Simulation summary

1. La1 N1 Ni1 Si1 (P4/nmm): DFT-r2SCAN E_form -1.2 eV atom⁻¹
2. BaAl2Te4 (P4/nbm): r2SCAN+rVV10 E_form -1.1 eV atom⁻¹